DFT results

HSE06 run on Ra3(O2)F4 (space group C2/m) finished: computed minimum direct band gap = 5.16 eV
r²SCAN run on W2YLiO8 (space group P2) finished: average volume per atom = 12 Å³ per atom
r²SCAN run on FeZnAg2O4 (space group P2/m) finished: heat of formation = -1.0 eV per atom
r2SCAN+U run on Fe2Ni3GeO8 (space group R3m) finished: largest site-resolved magnetic moment = 3.94 μB, net magnetization = 0.49 T, min(E_non-FM) − E_FM = -127.8 meV per magnetic atom
PBE run on Ni3Ti2LiSb3 (space group Imm2), non-spin-polarized finished: crystallographic density D_x = 6.84 g/cm3, cohesive energy per atom = 4.45 eV per atom
r2SCAN+U run on Co3P2O10H2 (space group P-1) finished: heat of formation = -1.8 eV per atom
HSE06 run on HfMgN2 (space group R-3m) finished: magnetic moment = 0.0 μ_B/atom
r²SCAN run on MnLa3O3NTe (space group P4/nmm) finished: crystallographic density D_x = 6.26 g/cm3, formation energy with respect to competing phases = 61 meV/atom, cohesive energy per atom = 6.08 eV per atom, total density of states (TDOS) at E_F = 0.05 per eV per atom
HSE06 run on FeScF6 (space group R-3) finished: E_g (HSE06) = 5.60 eV
r2SCAN+U run on Mn4PbSr3O12 (space group Im-3m) finished: magnetic moment = 0.0 μ_B/atom
r2SCAN+D4 run on Li2(H2PO4)2·H2O (space group P1) finished: heat of formation = -1.8 eV per atom
r²SCAN run on Ag2NiO2 (space group C2/m) finished: crystallographic density D_x = 8.52 g/cm3, formation energy with respect to competing phases = 34 meV/atom, cohesive energy per atom = 3.82 eV per atom, total density of states (TDOS) at E_F = 0.32 per eV per atom